Computed values

## CuSn3O4 in P4mm, Al substituting for Sn (site 3 of 3), 8.33% Al
r2SCAN+rVV10 results
unit-cell parameter a: 3.821 Å
c: 8.957 Å
average distance from the dopant site to its 4 nearest neighbors: 1.831 Å
per-atom volume change ΔV/V_0: 0.537 %

## Zr4O4TeS3 in R3
MACE-MPA-0 (machine-learned potential) results
volume: 16.3 Å3/atom

## ullmannite-type PdSbSe
PW91 results
electronic density of states near the Fermi level (within about 0.4 eV): 0.384 states/eV per atom

## VOBr, sheet
PBE+rVV10L+U results
remark: doubtful: the run may have ended in a false, metastable or unconverged electronic or spin state
electronic density of states near the Fermi level (within about 0.4 eV): 0.631 states/eV per atom
near-E_F spin polarization: 100 %